Calculated properties

1. SrHfO3 with the perovskite structure, stress-free Pnma structure: r²SCAN+rVV10 (remark: not checked against measurements) mean bond distance around Sr 2.687 Å, minimum first-shell bond length R_min of Sr 2.518 Å, effective co-ordination number of strontium 8.2, maximum displacement d_max of Sr from its ideal site 0.16 Å, mean bond distance around Hf 2.078 Å, minimum first-shell bond length R_min of Hf 2.077 Å
2. wurtzite Al0.83Sc0.17N with Gd on 8.33% of the cation sites, stress-free, one quasi-random Al36Sc8Gd4N48 cell: HSE06 hybrid DFT (remark: the same calculation in r2SCAN+rVV10 missed its lab check) squared thickness-mode coupling factor k_t² 14.1 %
3. HCl on O-terminated TiN(111), with 1 ML O in the next-layer N sites and 1/3 of the O atoms capped by H, non-dissociative adsorption, θ = 1.08 nm⁻²: r²SCAN+rVV10 (remark: an idealized termination) shortest donor-H-to-acceptor distance in Cl-H···O hydrogen bonds from the adsorbate 1.42 Å, largest-magnitude change in Cl-H bond length on adsorption (signed) 0.121 Å
4. amorphous multicomponent oxide with In, Ga and Zn cations in a mole ratio of 1:4:1, O atom (neighbours Ga at 1.82 Å (which has 4 O), Ga at 1.85 Å (3 O), Ga at 2.02 Å (5 O); 2.91 Å from the defect) at an O vacancy (charge +1; the missing O was bonded to 1 In and 2 Ga; nearest metals Ga at 1.7 Å, In at 2.2 Å, Ga at 2.7 Å, In at 3.4 Å and Ga at 3.4 Å): HSE06 on r²SCAN geometries (remark: a learned potential made the glass; this form is never the stable one in HSE06) spin-up minus spin-down s-electron count in the atomic PAW sphere 0.008 electrons, p component of the local spin magnetization in the PAW sphere 0.033 electrons
5. amorphous Si3N4, surface groups: 4.3 NH2/nm² + 4.3 NH/nm², MoO2Cl2 adsorbed on a full inhibitor layer of hexafluoroacetylacetone (enol) (bound by Hhfac + NH2* → C5HO2F6* + NH3; 1.7 per nm²), slab cell with a surface area of 1.16 nm²: optB88-vdW//r²SCAN+rVV10 (remark: not checked against measurements; one patch of a glass that a learned potential made; the slab has a lower form) non-dissociative adsorption energy (negative if bound) -0.53 eV
6. H-transfer step from adsorbed CH2CHCH2 to the Mo(111) surface, CH2CHCH2* → CH2CCH2* + H*: RPBE//rev-vdW-DF2 activation energy from the adsorbed reactant 0.82 eV
7. C (Fd-3m), 90° Shockley partial, Burgers vector 1/6⟨112⟩, line along ⟨110⟩, glide plane (111), core structure: glide set, with the single-period reconstruction, dipole array with cores 12 Å apart: r2SCAN meta-GGA (remark: this method missed its lab check) excess core energy per unit length over the most stable r2SCAN core structure 0.227 eV/Å
8. heterobilayer with WS2 on top of polar CuBiP2S6, 2x2 on 1x1, misfit strain in the polar layer, difference between its polarization states, P toward WS2 minus P away: optB86b-vdW (remark: not checked against measurements) energy change per unit area -1.13 meV Å⁻², change in the vacuum electrostatic potential offset V_top − V_bottom 0.535 V, change in conduction band alignment (CBM of WS2 referenced to the polar layer's CBM) -0.247 eV, mean electrostatic potential shift Δφ at the atoms of WS2 minus that at the atoms of the polar layer 0.272 V